{"formula": "transfer of the cyclo-CH2CHCHCHCHCH ligand from the Ru adatom of Ru(cyclo-CH2CHCHCHCHCH)* to the Ru(0001) surface", "xc": "rev-vdW-DF2", "remark": "this method missed its lab check; the path may rise further; only an estimate, as no saddle converged", "activation energy from the adsorbed reactant [eV]": 0.78}
{"formula": "dissociation of adsorbed Si2H6 into 2 adsorbed SiH3 on the Si-terminated tetragonal MoSi2(112) surface", "xc": "r²SCAN+rVV10//rev-vdW-DF2", "remark": "the same calculation in rev-vdW-DF2 missed its lab check; DFT didn't follow the whole path", "activation energy from the adsorbed reactant [eV]": 0.52, "transition-state energy referenced to the vapour-phase reactant [eV]": 0.14}
{"formula": "the reaction Mo(CO)2(NO)* → Mo(CO)2* + NO* on Mo(321)", "xc": "rev-vdW-DF2", "remark": "this method missed its lab check; the saddle has no imaginary mode on a rigid slab", "activation energy from the adsorbed reactant [eV]": 0.73}
{"formula": "HCO_ad → CH_ad + O_ad on TiSi2(021) (C49 phase, Si termination, axes b > c > a)", "xc": "optB88-vdW//rev-vdW-DF2", "remark": "the same calculation in rev-vdW-DF2 missed its lab check", "activation energy from the adsorbed reactant [eV]": 0.31}
{"formula": "surface reaction Rh(acac)2(ads) → Rh(acac)(ads) + acac(ads) on Rh(111)", "case": "acac: acetylacetonate", "xc": "r²SCAN+rVV10//rev-vdW-DF2", "remark": "the same calculation in rev-vdW-DF2 missed its lab check; DFT didn't follow the whole path; the slab's lower magnetic state isn't used", "activation energy from the adsorbed reactant [eV]": 1.29}
{"formula": "HCOO* dissociation to CO2* + H* on F/Ir(111) with 13.6 F atoms/nm²", "case": "1.03 nm² cell", "xc": "r²SCAN+rVV10//rev-vdW-DF2", "remark": "the same calculation in rev-vdW-DF2 missed its lab check on clean surfaces' barriers; the barrier may be too high, as the path starts above the reactants' lowest state; the saddle is mainly another motion than the bond's breaking", "activation energy from the adsorbed reactant [eV]": 2.33, "Ea,rev (from separately adsorbed products) [eV]": 1.98}
{"formula": "the reaction cyclo[CCCHCHCH]* → CHCHCHCC* on Si-terminated CoSi2(111)", "xc": "RPBE//rev-vdW-DF2", "activation energy from the adsorbed reactant [eV]": 1.55}
{"formula": "SiCl2I* -> SiClI* + Cl* on RhSi(011) with the MnP structure, Si-terminated, in the b < a < c setting", "xc": "RPBE//rev-vdW-DF2", "remark": "the saddle has no imaginary mode on a rigid slab", "activation energy from the adsorbed reactant [eV]": 0.07}